Simulation summary

SiH(NMe2)3 adsorbed on Ru(0001), with a full layer of H in fcc hollows, coverage 0.99 per nm², intact | r2SCAN+rVV10 | Bader net charge on the adsorbed molecule or its fragments: 0.05 e | ΔWF on adsorption: -0.69 eV
Mo(C2H4)Cp2Cl adsorbed on Mo(110) | rev-vdW-DF2 (remark: some starts fell apart, so it may be short-lived) | net adsorbate charge (Bader partitioning of the electron density): -3.24 e | work function change upon adsorption at one adsorbate per 1.75 nm²: -0.98 eV | top harmonic vibrational frequency of the adsorbed species: 3086 cm⁻¹
(3-aminopropyl)triethoxysilane adsorbed on α-cristobalite SiO2(101) with 4.9 single silanols per nm², undissociated, 0.61 molecules/nm² | r2SCAN+rVV10 | Bader net charge on the adsorbed molecule or its fragments: 0.15 e | adsorbate-induced shift of the vacuum level: -0.63 eV